First-principles data

| crystal | symmetry | method | remark | result | experiment |
|---|---|---|---|---|---|
| MnO | Pm | r2SCAN+U | - | maximum on-site magnetic moment 4.12 μB; net magnetization 0.00 T; energy by which FM order is favored over the best competing order -136 meV per magnetic atom | MnO (Fm-3m): ordered moment 5 μB (for Mn, neutron diffraction) |
| VTiF₆ | P-1 | r2SCAN+U | - | maximum on-site magnetic moment 1.59 μB; net magnetization 0.32 T; energy by which FM order is favored over the best competing order 2.3 meV per magnetic atom | - |
| Ti₂CrLiO₆ | R3 | DFT (r2SCAN) | - | maximum on-site magnetic moment 2.35 μB | - |
| MoTlF₄ | Immm | DFT (r2SCAN) | - | maximum on-site magnetic moment 1.12 μB; net magnetization 0.00 T; energy by which FM order is favored over the best competing order -167.9 meV per magnetic atom | - |
| LiNbO3-type OsLiO₃ | - | DFT (r2SCAN) | - | maximum on-site magnetic moment 1.03 μB; net magnetization 0.00 T; energy by which FM order is favored over the best competing order -229 meV per magnetic atom | - |
| Na₂SrCoP₂O₈ | P2₁/c | r2SCAN+U | the magnetic order is undecided | maximum on-site magnetic moment 2.64 μB; net magnetization 0.00 T; energy by which FM order is favored over the best competing order 0.0 meV per magnetic atom | - |
| VCr₂S₃ | P6₃/mcm | r2SCAN+rVV10 | - | maximum on-site magnetic moment 3.37 μB; net magnetization 0.00 T; absolute DOS spin polarization at E_F 0.0 %; energy by which FM order is favored over the best competing order -163 meV per magnetic atom | - |
| HgCuNa₂F₇ | Imma | DFT (r2SCAN) | - | maximum on-site magnetic moment 1.17 μB; net magnetization 0.00 T; energy by which FM order is favored over the best competing order -120 meV per magnetic atom | - |